Simulation summary

We ran r²SCAN+rVV10//rev-vdW-DF2 on the dissociation of adsorbed Si3H8 into adsorbed SiH3SiH2 and SiH3 on Si-terminated TaSi2(10-12) with 7.9 preadsorbed Br atoms per nm² (1.53 nm² of surface per periodic cell) (remark: the same calculation in rev-vdW-DF2 missed its lab check on clean surfaces' barriers; the surface itself rearranges; an adsorbed state may be short-lived; it may split as it lands; the layer has a lower arrangement that the search missed; the layer rearranges into a higher form than its reference, and a lower one may exist; may include a further rebuilding of the surface; only an estimate, as no saddle converged) and found that its activation barrier from the adsorbed reactant is 2.80 eV.
We ran ωB97M-V/SMD//B3LYP-D4 on Si–N bond cleavage by H3PO4 together with H3O⁺ in the silicon nitride cluster model Si(NHSiH3)2(OH)-NHSiH3 in aqueous solution (1 M pre-complexed etchant, +3 explicit H2O, associative route, alternative to the lowest route found) (remark: this method missed its lab check; ωB97M-V's Si-N barriers are far below those from measured etch rates) and found that its Gibbs energy barrier at 25 °C (largest rise from the reactants or any minimum reached first) is 48.2 kJ/mol.